Computed values

formula & space group & case & method & result \\
\hline
Hg$_{4}$S$_{3}$Te & No. 6 & - & HISS & volume 27.5 A^3/atom \\
tetragonal strontium molybdate(VI) & - & gadolinium substituting for molybdenum, 1-in-4 replacement & PBEsol+SOC & net μ$_{spin}$ per cell 3.957 μB; largest atomic spin magnetic moment 6.637 μB; maximum magnitude of the site-projected orbital moment 0.044 μB \\